Computed values

[PBE] Pb2ZrTiO6 (P4mm): harmonic average of the effective mass of holes over crystal directions = 0.534 m_0
[LDA] ordered Ge1.5Si1.5N4 (R3, no. 146): C33 = 492.4 GPa, C44 = 115.0 GPa, VRH Poisson's ratio = 0.264, empirically predicted hardness HV = 19.95 GPa, longitudinal sound velocity vl (polycrystalline) = 9.213 km/s, speed of sound (shear waves, polycrystal) = 5.220 km/s
[r²SCAN] half-Heusler BiPtLu: electronic density of states near the Fermi level (within about 0.2 eV) = 0.050 states/eV per atom
[PBE] Hg2STe (P3m1), +2% uniaxial strain along [0001]: strain energy = 2.144 meV atom⁻¹, uniaxial stress (tension positive) = 1.077 GPa
[PET-OMAD-S (machine-learned potential)] AlGaIn4As6 (P3m1, no. 156): C44 = 23.55 GPa, VRH Poisson's ratio = 0.291, empirically predicted hardness HV = 4.117 GPa, longitudinal sound velocity vl (polycrystalline) = 4.191 km/s, speed of sound (shear waves, polycrystal) = 2.275 km/s, θD from the mean sound velocity = 253.8 K
[PBE] NiCo2Mo (Pmm2, no. 25): mean atomic volume = 11.9 Å^3/atom
[GFN1-xTB (tight binding)] ordered Hf0.25Ti0.75O2 (C2/m, no. 12), -3% uniaxial strain along [010]: harmonic average of the effective mass of holes over crystal directions = 0.851 m_0, strain energy = 8.153 meV atom⁻¹, uniaxial stress (tension positive) = -9.376 GPa
[PBEsol] Ti3SrBa2O9 (Amm2, no. 38), -0.8% biaxial strain in the (001) plane (remark: doubtful): harmonic average of the effective mass of holes over crystal directions = 1.169 m_0
[PBEsol] ZrTi3O8 (C222), -2.4% biaxial strain in the (100) plane: electron effective mass = 0.61 m_0
[PET-MAD-S 1.6 (machine-learned potential)] Ga2AsSb (R3m), on the lattice of In2AsSb: G_Hill = 26.31 GPa, VRH Young's modulus = 57.64 GPa, C11 = 60.19 GPa, C12 = 7.48 GPa, C13 = 3.75 GPa, C33 = 63.43 GPa
[SevenNet-0 (machine-learned potential)] VSe2 (vanadium(IV) selenide), nanosheet, +2.4% biaxial strain in its plane (remark: not the ground state): strain energy = 4.965 meV atom⁻¹, average in-plane stress (tensile positive) = 0.999 N/m
[PBE] Hg2Cd5SeTe6 (Imm2, no. 44), +2% biaxial strain in the (001) plane: mean atomic volume = 35.8 Å^3/atom